At the r²SCAN+D3(BJ) level, monoclinic PdSe$_3$Sn [P2$_1$/m] shows an average interlayer distance d of 9.142 Å. According to SG4, a neutral vacant Se site in trigonal Se$_2$Te$_4$Zr$_3$ [P$\bar{3}$m1] (supercell size: 36 atoms) has a N(E) within ~0.4 eV of E$_F$ of 0.416 states/eV per atom. At the DFT (PBEsol) level, rhombohedral Pd$_3$Rh$_2$ [R$\bar{3}$m] shows a bulk modulus of 236 GPa. According to MACE-MPA-0 (machine-learned potential), the (001) surface of orthorhombic AsRu$_6$Ti$_5$ [Immm] (film 19.3 angstroms in thickness) has a γ$_{surf}$ of 2.37 J m-2. According to hybrid DFT (HSE06), PtAg3 [R-3m] (remark: doubtful: it includes the strain energy of another functional's geometry) has a ΔH$_f$ of -0.04 eV per atom. According to DFT (PBEsol), hexagonal CsS$_2$Sc [P6$_3$/mmc] has a second-order elastic constant C$_{33}$ of 110.6 GPa, a second-order elastic constant C$_{44}$ of 29.65 GPa, a ν$_H$ of 0.248, a longitudinal wave speed c$_L$ in a polycrystal of 4.762 km/s, a polycrystalline shear wave velocity of 2.756 km/s and a Debye characteristic temperature from elastic data of 312.3 K. At the vdW-DF-cx level, the (100) surface of AgZn2AlSe4 [I-42m] (11.5 Å film) (remark: doubtful: it includes the strain energy of another functional's geometry) shows a γ$_{surf}$ of 0.82 J m-2. At the DFT (r2SCAN) level, monoclinic BrC$_9$Si$_{10}$ [Cm] (close dopant pair) shows a shortest Br···Br pair distance d$_{min}$ of 3.316 Å. According to DFT-LDA, neutral interstitial Zr in trigonal ordered Zr$_{0.2}$Ti$_{0.8}$S$_2$ [P$\bar{3}$m1] (45-atom host supercell, chemical potentials taken from the elemental phases) (remark: doubtful: it includes the strain energy of another functional's geometry) has a formation energy E$_f$ of -3.78 eV. At the DFT (r2SCAN) level, the (100) surface of AgCuAl2Te4 [I-42m] (9.1 Å film) shows a γ$_{surf}$ of 0.79 J m-2. According to HSE12s, Ti2Pt2GaSb [I-42d] has a calculated min. direct gap of 1.247 eV. At the DFT (r2SCAN) level, the (10$\bar{1}$0) surface of trigonal BaLa$_2$Se$_3$ [P$\bar{3}$m1] (film 15.0 angstroms in thickness) shows a γ$_{surf}$ of 1.10 J m-2.